Compound & Space group & Case & Method & Remark & Isotropic part of the ²⁵Mg hyperfine tensor [MHz] & Axial component b of the ²⁵Mg hyperfine tensor (A$_{∥}$ = A$_{iso}$ + 2b) [MHz] \\
\hline
MgO & Fm-3m & Li on Mg's site next to N on O's site, charge -1, spin 1/2, about C4v symmetry, nucleus: Mg with 5 O at 2.06 to 2.11 Å and 1 N at 2.14 Å, 2.14 Å from the atom with the most spin & r2SCAN on HSE06 geometries & the isotropic part lacks core polarization & -9.98 & -2.44 \\
wurtzite AlN & P63mc & Mg on Al's site next to Zn on Al's site, charge 0, spin 1, about Cs symmetry, nucleus: Mg with 4 N at 2.00 to 2.06 Å, part of the defect, 2.06 Å from the atom with the most spin & PBEsol on HSE06 geometries & the isotropic part lacks core polarization & 1.85 & -0.47 \\